Compound, Space group, Case, Method, Remark, Result
monoclinic ordered Hf0.5Ti0.5SSe, C2/m, "N atom occupying a S lattice site, 1-in-12 replacement", HSE06+D3(BJ), -, calculated largest E_g near the Fermi energy 0.282 eV; calculated HOMO-LUMO gap 0.000 eV
Gd3Ni3Al2Ga, Amm2, -, SevenNet-0 (machine-learned potential), -, atomic volume 18.5 Å³/atom
tetragonal Y2Zn2In intermetallic, P4/mbm, "Lu atom occupying an Y lattice site, 1-in-12 replacement", r2SCAN+D3(BJ), -, energy of substitution 0.15 eV
monoclinic CsVCl6 (cesium vanadium chloride), C2/m, "(010) surface plane, film thickness 10.3 Å", HSE, -, average distance from each atom to its closest neighbor 2.413 angstrom; separation of the film's two opposite outermost atomic planes 10.57 angstrom; closest atom–atom distance 2.209 angstrom
trigonal Mg6S2SeTe3, P31m, -, PET-MAD-S 1.6 (machine-learned potential), -, incompressibility 43 GPa
cubic LaNiBi intermetallic, F-43m, "neutral Ni-on-Bi antisite, 24-atom supercell, referenced to the pure elements", LDA, doubtful: it includes the strain energy of another functional's geometry, energy of formation 3.99 eV
Fe3Pd3PtNi2, Cm, -, EAM (force field), -, shear modulus (VRH average) 45.78 GPa; Young's modulus E in the Hill approximation 125.5 GPa; ω_max(Γ) of the simulation cell 248.2 1/cm; mixing enthalpy with respect to C2/m Fe3Pt4Ni2 and C2/m Fe3Pd4Ni2 21.54 meV per atom; VRH Poisson's ratio 0.371; longitudinal acoustic velocity (polycrystalline average) 4.412 km/s
orthorhombic W3CoB3 (tungsten cobalt boride), Cmcm, "neutral native B interstitial, 42-atom supercell, referenced to the pure elements", PET-OMat-S (machine-learned potential), -, energy of formation 3.53 eV
tetragonal TaRu2 intermetallic, I41/amd, "(101) surface plane, film thickness 7.6 Å", GGA-PBEsol, -, density of states within about 0.2 eV of the Fermi energy 1.123 states/eV per atom
monoclinic ordered Mg0.25Cd0.75S0.75Te0.25, Cm, "neutral S vacancy (site 4 of 6), supercell size: 32 atoms", HSE, -, calculated largest E_g near the Fermi energy 1.677 eV; calculated HOMO-LUMO gap 1.677 eV
tetragonal NaAlI4 (sodium aluminum iodide), I-4, "(100) surface plane, film thickness 7.1 Å", r2SCAN+rVV10, -, EA 2.20 eV
monoclinic TaW2MoS8 (tantalum tungsten molybdenum sulfide), Cm, "P atom occupying a S lattice site (site 1 of 8), 1-in-32 replacement", rVV10, doubtful: it relaxed to a cell whose proportions differ from the given one's by over 8%, density of states within about 0.4 eV of the Fermi energy 0.354 states/eV per atom